formula; space group; case; method; remark; result
Mg-Sc-Ni compound MgScNi; Cmcm; -; mBEEF; doubtful: it includes the strain energy of another functional's geometry; formation energy -0.35 eV/atom
calcium gold copper germanide CaAuCuGe2; I-4m2; (100) face, film thickness 10.6 Å; HSE03; -; mean density of states in a window of roughly ±0.2 eV centred on E_F 0.382 states/eV per atom
LaTa2Fe3; P4/mmm; (110) surface, 6.4 Å film; AM05; -; E_vac − E_F 3.12 eV
W-Mo-Al compound WMo14Al; P4/mmm; -; HISS; -; mean density of states in a window of roughly ±0.4 eV centred on E_F 0.421 states/eV per atom
Zn4S3Te; R3m; -; PBE0; -; "calculated maximum gap around the Fermi energy 1.769 eV; calculated energy of the lowest unoccupied state relative to the highest occupied state 1.769 eV"
γ-Nb4N3; I4/mmm; magnesium at the niobium position (5-fold site), doped with 5% magnesium; r²SCAN+D3(BJ); -; mean density of states in a window of roughly ±0.4 eV centred on E_F 0.382 states/eV per atom
cubic CaSiO3 perovskite; Pm-3m; Ta substituting for Ca, 1 in 8; SevenNet-l3i5 (machine-learned potential); doubtful: the cell's symmetry or starting geometry may have kept it from a lower structure; substitutional energy 7.45 eV
WMo2Si6; Fmmm; -; PBEsol+DMFT; -; "largest screened d-shell local moment in the paramagnetic phase 0.000 Bohr magnetons; largest instantaneous d-shell magnetic moment 1.663 Bohr magnetons; quasiparticle mass enhancement 1.037"